DFT results

Task: estimate the r2SCAN+rVV10 result for a zero-bias MIM junction of FE Hf0.5Zr0.5O2(001) (Pca2_1) with Mo(110) on both sides (8 cation planes thick, ordered alloy, bcc Mo strained to fit the film, abrupt single-domain model, polarization counted from cubic fluorite, with 1 O removed for each outermost cation at its top interface, polarized away from the top interface, at the interface that the polarization points away from) (remark: not checked against measurements).
Answer: density of atomic contacts across the interface between film-side Hf and electrode-side Mo 16.4 per nm², minimum Hf(film)–Mo(electrode) interatomic distance d_min 2.76 Å, ⟨d⟩ of Hf(film)–Mo(electrode) contacts 3.38 Å, density of atomic contacts across the interface between film-side Zr and electrode-side Mo 15.1 per nm², minimum Zr(film)–Mo(electrode) interatomic distance d_min 2.79 Å and ⟨d⟩ of Zr(film)–Mo(electrode) contacts 3.33 Å